Calculated properties

## Nb5Si3 (space group P63/mcm), (0001) surface, another cut
DFT (r2SCAN) results
surface energy per unit area: 2.07 J/m2

## Bi$_5$Ru$_2$O$_{12}$ (space group C2/m, No. 12)
DFT (r2SCAN) results
net magnetization: 0.00 μB per atom